| compound | method | E_form [eV per atom] |
|---|---|---|
| damiaoite (PtIn2) | DFT (PBE) | -0.5 |